- ZnCsBP₂O₈ (space group P1̄, No. 2): r2SCAN gravimetric heat capacity at constant volume (298 K) 0.506 J/g·K
- MnLiPO₄ (space group Cmcm, No. 63): r²SCAN+U gravimetric heat capacity at constant volume (298 K) 0.761 J/g·K
- FeTiO3 (space group Cc): r²SCAN+U gravimetric heat capacity at constant volume (298 K) 0.634 J/g·K
- Ag₂Sc₂ZrS₆ (silver scandium zirconium sulfide) (space group P3̄1m, No. 162): r2SCAN gravimetric heat capacity at constant volume (298 K) 0.428 J/g·K
- KBiW₂O₈ (potassium bismuth tungsten oxide) (space group C2/c, No. 15): r2SCAN gravimetric heat capacity at constant volume (298 K) 0.310 J/g·K
- PdK₂BrCl₃ (space group Amm2, No. 38): r²SCAN+rVV10 gravimetric heat capacity at constant volume (298 K) 0.448 J/g·K
- MnMgP₂O₇ (space group C2, No. 5): r²SCAN+U gravimetric heat capacity at constant volume (298 K) 0.706 J/g·K
- Mn₂FeF₆ (manganese iron fluoride) (space group P4₂/mnm, No. 136): r²SCAN+U gravimetric heat capacity at constant volume (298 K) 0.702 J/g·K
- TiBO₃ (space group C2/c, No. 15): r²SCAN+U gravimetric heat capacity at constant volume (298 K) 0.723 J/g·K
- Cu₂B₂Se₃S (space group C2, No. 5): r2SCAN gravimetric heat capacity at constant volume (298 K) 0.399 J/g·K
- Cs₂P₂Se₆ (space group Immm, No. 71): r²SCAN+rVV10 gravimetric heat capacity at constant volume (298 K) 0.288 J/g·K
- Cs₂MnF₄ (cesium manganese fluoride) (space group I4/mmm, No. 139): r²SCAN+U gravimetric heat capacity at constant volume (298 K) 0.410 J/g·K
- Al₄CdAs₄S (space group R3m, No. 160): r2SCAN gravimetric heat capacity at constant volume (298 K) 0.401 J/g·K
- BaSm₂S₄ (barium samarium sulfide) (space group Pnma, No. 62): r²SCAN+rVV10 gravimetric heat capacity at constant volume (298 K) 0.289 J/g·K
- PbO (lead oxide) (space group Pmn2₁, No. 31): r²SCAN+rVV10 gravimetric heat capacity at constant volume (298 K) 0.200 J/g·K
- PbRbPS₄ (space group P2₁2₁2₁, No. 19): r²SCAN+rVV10 gravimetric heat capacity at constant volume (298 K) 0.344 J/g·K